Simulation summary

Compound, Symmetry, Functional, Birefringence at 589 nm (if below the direct band gap), Refractive index at 589 nm (for photon energies below the direct gap)
orthorhombic Mg2GeSiN4, Pmn2_1, "r2SCAN+rVV10 with independent particles and HSE06's gap, at 589 nm", 0.049, 2.08
MnInAlS4, I-4, "r2SCAN+rVV10 with independent particles and HSE06's gap, at 589 nm", 0.030, 2.37
hexagonal GaYO3, P6_3cm, "r2SCAN with independent particles and HSE06's gap, at 589 nm", 0.008, 1.94
Mg3ZnTe4, P-43m, "r2SCAN with independent particles and G0W0's gap, at 589 nm", 0.000, 2.37
rhombohedral GaCdPS, R3m, "r2SCAN+rVV10 with independent particles and HSE06's gap, at 589 nm", 0.066, 2.93
tetragonal Li4NH, I4_1/a, "r2SCAN with independent particles and HSE06's gap, at 589 nm", 0.148, 2.20
tetragonal Mg2CaH6, P4/mmm, "r2SCAN+rVV10 with independent particles and HSE06's gap, at 589 nm", 0.066, 1.90
triclinic Ga2BaGeSe6, P1, "r2SCAN with independent particles and HSE06's gap, at 589 nm", 0.109, 2.73
hexagonal AlInS3, P6_1, "r2SCAN+rVV10 with independent particles and HSE06's gap, at 589 nm", 0.003, 2.40
monoclinic BiLiSi2O6, C2/c, "r2SCAN with independent particles and HSE06's gap, at 589 nm", 0.085, 1.86
LaCrO4Cl, C2/m, "r2SCAN+U with independent particles and r2SCAN+U's gap, at 589 nm", 0.227, 2.33
tetragonal AlZn2CuS4, I-4, "r2SCAN+rVV10 with independent particles and HSE06's gap, at 589 nm", 0.012, 2.42
orthorhombic Sn2Ca3O7, Cmc2_1, "r2SCAN with independent particles and HSE06's gap, at 589 nm", 0.006, 1.91
TiMnO3-I, -, "r2SCAN+U with independent particles and r2SCAN+U's gap, at 589 nm", 0.139, 2.60
triclinic Mo2YLiO8, P-1, "r2SCAN with independent particles and HSE06's gap, at 589 nm", 0.023, 2.07
Rh2O3(II)-type Al2O3, -, "r2SCAN with independent particles and HSE06's gap, at 589 nm", 0.003, 1.75
Li2BaTe2, P-3m1, "r2SCAN+rVV10 with independent particles and HSE06's gap, at 589 nm", 0.024, 2.42
columbite-type V2NiO6, -, "r2SCAN+U with independent particles and r2SCAN+U's gap, at 589 nm", 0.437, 3.36
monoclinic YKGe2O6, C2/c, "r2SCAN with independent particles and HSE06's gap, at 589 nm", 0.037, 1.74
cubic GaK3F6, Fm-3m, "r2SCAN with independent particles and HSE06's gap, at 589 nm", 0.000, 1.40
orthorhombic TiGd2O5, -, "r2SCAN with independent particles and HSE06's gap, at 589 nm", 0.017, 2.05
Mg2ZnTe3, Cc, "r2SCAN with independent particles and HSE06's gap, at 589 nm", 0.012, 2.59
tetragonal MgRb3H5, I4/mcm, "r2SCAN with independent particles and HSE06's gap, at 589 nm", 0.012, 1.67
triclinic Mo3AlMgLiO12, P-1, "r2SCAN with independent particles and HSE06's gap, at 589 nm", 0.038, 1.93